Simulation summary

DFT-r2SCAN predicts that PaSi2 (P6/mmm) has a density of 8.62 g/cm^3, a formation energy ΔE$_{cp}$ relative to the most competing phases of -107 meV atom⁻¹, a cohesive energy of 5.76 eV atom⁻¹ and a total density of states (TDOS) at E$_{F}$ of 0.93 per eV per atom.

DFT-r2SCAN gives Cs4BSe2I3 (P2/m) a density of 3.96 g/cm^3, a formation energy ΔE$_{cp}$ relative to the most competing phases of 45 meV atom⁻¹ and a cohesive energy of 3.12 eV atom⁻¹.

r²SCAN+rVV10 predicts that UNBr (Pmmn) has a density of 7.44 g/cm^3, a formation energy ΔE$_{cp}$ relative to the most competing phases of 99 meV atom⁻¹ and a cohesive energy of 5.83 eV atom⁻¹.

DFT-r2SCAN gives BeY$_{2}$O$_{4}$ (No. 62) a density of 4.58 g/cm^3, a formation energy ΔE$_{cp}$ relative to the most competing phases of 29 meV atom⁻¹ and a cohesive energy of 6.93 eV atom⁻¹.

DFT-r2SCAN gives Ru$_{8}$WTi (No. 38) (non-spin-polarized) a density of 12.35 g/cm^3, a cohesive energy of 6.38 eV atom⁻¹ and a total density of states (TDOS) at E$_{F}$ of 0.77 per eV per atom.

DFT-r2SCAN predicts that GaBiO$_{3}$ (No. 148) has a density of 7.01 g/cm^3, a formation energy ΔE$_{cp}$ relative to the most competing phases of 66 meV atom⁻¹ and a cohesive energy of 4.36 eV atom⁻¹.

DFT-PBEsol predicts that Pt$_{2}$PaY (No. 59) has a density of 13.60 g/cm^3 and a total density of states (TDOS) at E$_{F}$ of 1.03 per eV per atom.

r²SCAN+rVV10 predicts that W$_{2}$Te$_{3}$S (No. 6) has a density of 8.93 g/cm^3, a formation energy ΔE$_{cp}$ relative to the most competing phases of 48 meV atom⁻¹ and a cohesive energy of 4.83 eV atom⁻¹.